Computed values

Compound & Space group & System & Theory & Remark & min. optical phonon freq. at Γ (imag. as negative) [cm⁻¹] \\
\hline
C$_{28}$H$_{24}$N$_2$O$_4$S$_4$ & P-1 & at 1 gigapascals & rVV10 & doubtful: the cell isn't fully relaxed & 52.88 \\